crystal	space group	system	method	remark	result
Si_2O≡Si dangling bond near the Si(001)/HfSiO4 interface	-	0.6 Å into the Si from interface 2, the lower (001) face of Si against HfSiO4, total charge 0, reaction: Si• + H2S → Si-SH + H	r2SCAN+rVV10	one path at one site in one model; the bonds that change differ from those named; the released atom ends up bonded, not free; not checked against measurements	ETS − EFS 0.89 eV
Ta(110) with 3.3×10¹⁴ Cl/cm² on its terrace	-	etch step *TaCl2 + *Cl → TaCl3(g) (the Ta is an adatom, and takes Cl from the terrace), 1.23 nm² surface cell	r2SCAN+rVV10	other bonds change too	r(Ta-Cl) at the TS, bond formed 2.85 Å; length of the shortest of 3 scissile Ta-Cl bonds in the transition-state geometry 2.57 Å; length of the longest of 3 scissile Ta-Cl bonds in the transition-state geometry 3.27 Å; lower bound on the imaginary frequency of the transition state 67 1/cm
excess hydrogen atom in a-W36Si14N50	-	in one cell, at the highest saddle of the easiest endless path, with nearby atoms N 1.26, W 1.84, N 2.20 Å away, without zero-point energy	RPBE on rescaled r2SCAN geometries	not checked against measurements; for H in metallic glasses such barriers are mostly above the measured ones; a learned potential made the glass	activation energy for permeation per atom relative to H2 gas 1.29 eV; diffusion activation energy ED 1.52 eV
4H-carborundum	-	W atom occupying a Si lattice site, 4H, Si_k site, q=+1, 1 unpaired e⁻, without carrier scattering, Nd = 1×10²⁰ cm⁻³, 300 K, single-mode relaxation-time approximation	PBEsol (partly with r2SCAN force constants) + T-matrix and Boltzmann transport	the same calculation in r2SCAN missed its lab check on dopants that give free carriers; the defect's scattering is probably a little low; leaves out scattering by the defect's spin or reorientation; rough, as its electronic state depends on the k-points; the force constants are rough; sensitive to a small gap between the defect's levels	vibrational frequency below which modes carry 50% of the phonon heat flux 7.2 THz; Λph at 50% cumulative κph 45 nm
amorphous indium-zinc oxide (1:2 In:Zn)	-	Zn atom (bonded to 5 O at 1.98 to 2.14 Å), quenched sample no. 6, free of defects	r2SCAN meta-GGA	such values missed their lab check; a learned potential made the glass	⁶⁷Zn NMR quadrupolar coupling parameter C_Q 11.2 MHz; asymmetry parameter η of the electric field gradient tensor 0.55
titanium (Ti)	P63/mmc	La impurity	r2SCAN meta-GGA	this method missed its lab check on differences between solutes	activation energy for vacancy-mediated diffusion at equilibrium, referenced to the most stable site 2.40 eV
wurtzite zinc monoxide	P63mc	C atom occupying an O lattice site, 1×10²⁰ cm⁻³ defects in the +4 charge state, C displaced on relaxation into an interstitial–vacancy-like pair, without phonon–carrier scattering	HSE06 (partly with r2SCAN force constants) + T-matrix and Boltzmann transport	the same calculation in r2SCAN missed its lab check on dopants that give free carriers; the defect's scattering is probably a little low; from a small supercell, whose images affect the defect strongly; the longest shear waves are probably too slow; rough, as an atom is too loosely held to be harmonic; the force constants are rough	average defect scattering rate of 0.5 THz phonons from the force-constant difference alone 3.5 ns⁻¹; average defect scattering rate of 1 THz phonons from the force-constant difference alone 190 ns⁻¹
O vacancy with 2 N in place of 2 O beside it near the interface of amorphous HfO2 on monolayer WS2	-	at a depth of 1.1 Å in amorphous HfO2 from interface 1	r2SCAN+rVV10	one site in one model; shallow levels aren't counted; involves a charge at which two N have bonded as N2 or its anion; the defect moves or rebonds away from this site; includes a wider rearrangement of the stack	energetically favored charge state with EF at the top of the valence band of monolayer WS2 6 e; energetically most favourable defect charge with the Fermi level at the CB edge of a single WS2 layer 0.00 e
second transition state for aqueous HF cleaving the Si-Si bond of the Si model cluster SiF3-SiH(SiH3)2	-	3 further explicit waters, etchant at 1 mol/L, associative path; at this point: Si-Si breaks	B3LYP-D4/C-PCM	-	internuclear distance of the scissile Si–Si bond to the leaving group 3.302 Å; modulus of the imaginary frequency ωi 84 1/cm
H/Si0.5Ge0.5(100)-(2×1) with 1 H on every dimer atom	-	reaction Si-H* + SiCl4 → Si-SiCl3* + HCl (ligand exchange on a hydrogen-ended surface), 1.22 nm² surface cell	rev-vdW-DF2//r2SCAN+rVV10	not checked against measurements; one random arrangement of the alloy	Ea (relative to the adsorbed state) 1.80 eV; energy of the transition state above the separated reactants 1.50 eV; reverse barrier height with respect to the products in their adsorbed state 1.32 eV; overall kinetic barrier for reaction and desorption (largest cumulative climb between any state and a later one) 1.80 eV
α-PbO2-type TiO2 with 1 Dy for Ti and 1 F for O in 16 formula units	-	lowest arrangement found, stress-free	HSE06 on r2SCAN+rVV10 geometries	the same calculation in r2SCAN+rVV10 missed its lab check; the rutile cell can't hold a distortion that may lower it; the frozen 4f shell biases this method; these methods wrongly put other TiO2 phases below rutile; the α-PbO2-type cell's phonons weren't tested	total energy with respect to the rutile phase -21.0 meV per formula unit
ruthenia (RuO2)	P42/mnm	S at a vacancy trap on the O sublattice, S adjacent to 3 Ru and 1 O	r2SCAN meta-GGA	run without spin, though r2SCAN would give the crystal moments	lowest of the three local vibrational mode energies of S (host atoms fixed) 30 meV; S vibrational energy ħω (middle of three modes, frozen host lattice) 60 meV; highest S vibrational frequency ħω in the rigid-lattice approximation 72 meV